1. B7N4P3 (I-4m2, tetragonal): r2SCAN+rVV10 energy of formation -0.58 eV per atom
2. Au4Zn2Al (I4/mmm, tetragonal): HISS+SOC density of states within about 0.2 eV of the Fermi level 0.241 states/eV per atom
3. CdB2SiO6 (R-3, rhombohedral), on the lattice of CdB2GeO6: HSE06+BSE binding energy of the lowest direct exciton 0.533 eV, energy of the lowest bright exciton 5.263 eV, refractive index at 589 nm with excitons 1.870
4. SnZnSeTe (Pm): HISS calculated band gap 0.69 eV
5. Cd2N2Se3S3 (P1, triclinic): r2SCAN+D3(BJ) mean distance from S to its nearest neighbour 1.685 Å
6. W3VCN (Imm2): MACE-MPA-0 (machine-learned potential) lowest optical phonon at the zone centre (negative if imaginary) 80.14 cm⁻¹
7. Ca2TaNO3 (Cmcm, orthorhombic): DD-r2SCANH calculated band gap 2.65 eV
8. NbPd2Al (P4/mmm), at 8 GPa: r2SCAN meta-GGA volume 14.5 Å³ per atom
9. B4N2AsP (Pm, monoclinic), at 4.5 GPa: HSE06 hybrid DFT lowest optical phonon at the zone centre (negative if imaginary) 168.4 cm⁻¹
10. LaSc3GaN5 (R3m, rhombohedral): PET-OMat-S (machine-learned potential) (remark: without LO-TO splitting) top optical phonon 598 cm⁻¹
11. MnRh2 (C2/m, monoclinic): DFT (PBEsol) (remark: not the ground state) lowest optical phonon at the zone centre (negative if imaginary) 127.5 cm⁻¹
12. Ba2CaCl6 (P-62m, hexagonal): PBE0-1/3+SOC elastic constant C33 58.14 GPa, elastic constant C44 20.28 GPa, Poisson's ratio (Hill average) 0.315, longitudinal speed of sound in a polycrystal 4.098 km/s, transverse speed of sound in a polycrystal 2.129 km/s, elastic Debye temperature 237.2 K